DFT results

Cl-covered Si(001)-2×1 with rebonded SB steps, reaction GeH2(g) + Cl* → GeH2Cl* (insertion in a surface bond) at a surface Si atom that is rebonded to a step, 4.73 nm² cell by transition-state theory on RPBE//r²SCAN+rVV10 (remark: not checked against measurements) -> log10(k/s⁻¹) from the adsorbed state at 800 °C 8.4, log10(k/s⁻¹) from the adsorbed state at 1000 °C 9.2
hydroxylated (101) surface of α-cristobalite SiO2, 4.9 OH nm⁻², all single silanols, reaction Ta-O-H* + HfCl4 → Ta-O-HfCl3* + HCl (next cycle's ligand exchange; following O-H* + TaCl5 → O-TaCl4* + HCl and then O-TaCl4* + H2O → O-TaCl3(OH)* + HCl and then O-TaCl3(OH)* + H2O → O-TaCl2(OH)2* + HCl and then O-TaCl2(OH)2* + H2O → O-TaCl(OH)3* + HCl and then O-TaCl(OH)3* + H2O → O-Ta(OH)4* + HCl; the grafted Ta is bonded to one O and one OH of the surface), 1.63 nm² cell by transition-state theory on ωB97M-V//r²SCAN+rVV10 (remark: r2SCAN+rVV10 missed its lab check on barriers; a higher saddle may lie on the way; the products lie above the transition state) -> log10(k/s⁻¹) from the adsorbed state at 100 °C -1.9, log10(k/s⁻¹) from the adsorbed state at 200 °C 1.2, log10(k/s⁻¹) from the adsorbed state at 300 °C 3.2, log10(k/s⁻¹) from the adsorbed state at 400 °C 4.6
Si0.5Ge0.5(100) with coadsorbed OH (on every dimer Si) and H (on every dimer Ge) in an alternating-side pattern along the row, etch step (*Ge)(*GeH)(*Si)Si(OH) + H2O(g) + H2O(g) → (*Ge)(*GeH)Si(OH)2 + *SiH + H2O(g) (H2O breaking the Si-Si back bond, with a second H2O as the proton's relay), at the Si that starts bonded to O at 1.66, Si at 2.36, Ge at 2.40 and Ge at 2.47 Å, whose 2.36 Å bond breaks, 1.22 nm² cell by transition-state theory on r²SCAN+rVV10 (remark: this method missed its lab check on barriers; one random arrangement of the alloy) -> log10(k/s⁻¹) for barrier crossing from the adsorbed state at 25 °C -15.8, log10(k/s⁻¹) for barrier crossing from the adsorbed state at 250 °C -4.4, log10(k/s⁻¹) for barrier crossing from the adsorbed state at 600 °C 1.7